Simulation summary

compound & space group & method & static birefringence Δn (IPA) & static refractive index in the independent-particle approximation & measured \\
\hline
AgMgF5 & C2/c, #15 & r2SCAN with independent particles and HSE06's gap, at long wavelengths & 0.396 & 1.72 & - \\
AcTeBr & Pmmn, #59 & r2SCAN with independent particles and HSE06's gap, at long wavelengths & 0.236 & 2.19 & - \\
rhombohedral copper scandium oxide & - & r2SCAN with independent particles and HSE06's gap, at long wavelengths & 0.158 & 2.19 & - \\
Na5MgSnSb & P-6m2, #187 & r2SCAN+rVV10 with independent particles and r2SCAN+rVV10's gap, at long wavelengths & 0.560 & 3.44 & - \\
K3Ag3As2 & R-3m, #166 & r2SCAN+rVV10 with independent particles and r2SCAN+rVV10's gap, at long wavelengths & 0.126 & 2.94 & - \\
AlSn4Ta3O13 & P1, #1 & r2SCAN with independent particles and G0W0's gap, at long wavelengths & 0.050 & 2.33 & - \\
KAgTe & P4/nmm, #129 & r2SCAN+rVV10 with independent particles and r2SCAN+rVV10's gap, at long wavelengths & 0.058 & 2.59 & - \\
technetium(VII) oxide & Pbca, #61 & r2SCAN+rVV10 with independent particles and HSE06's gap, at long wavelengths & 0.105 & 2.21 & - \\
Si2P4O3F2 & P21, #4 & r2SCAN+rVV10 with independent particles and HSE06's gap, at long wavelengths & 0.482 & 2.38 & - \\
ordered LiMg0.5Zn0.5N & R3m, #160 & r2SCAN+rVV10 with independent particles and HSE06's gap, at long wavelengths & 0.004 & 2.20 & - \\
NaCuCO3 & P21/m, #11 & r2SCAN+rVV10 with independent particles and HSE06's gap, at long wavelengths & 0.291 & 1.86 & - \\
bismuth selenobromide & Pnma, #62 & r2SCAN+rVV10 with independent particles and r2SCAN+rVV10's gap, at long wavelengths & 0.238 & 2.87 & - \\
LiTi6Nb3O20 & Cmm2, #35 & r2SCAN with independent particles and HSE06's gap, at long wavelengths & 0.200 & 2.38 & - \\
paraelectric SbSI & Pnma & r2SCAN+D4 with independent particles and r2SCAN+D4's gap, at long wavelengths & 0.706 & 3.17 & SbSI (phase not stated): refractive index = 2.7 (single crystal, least principal value, typical value) \\
B3AsSe6 & R-3 & r2SCAN with independent particles and HSE06's gap, at long wavelengths & 0.280 & 2.13 & - \\
ScAlCO & R-3m & r2SCAN+rVV10 with independent particles and HSE06's gap, at long wavelengths & 0.105 & 2.63 & - \\